{"compound": "FrTa(AsO4)2", "space_group": "C2/m", "method": "r²SCAN+SOC", "valence-band spin splitting [meV]": 0.00, "valence-band linear Rashba/Dresselhaus spin-splitting coefficient [eV Å]": 0.00, "spin splitting of the conduction band [meV]": 0.00, "coefficient α of the linear-in-k spin splitting in the conduction band [eV Å]": 0.00}